Calculated properties

Task: estimate the r²SCAN+D3(BJ) result for Al2MgS4 (R-3m, no. 166).
Answer: bulk modulus 43 GPa

Task: estimate the DFT-PBEsol result for Mn2Ba6N6O (R-3, no. 148).
Answer: bulk modulus 59 GPa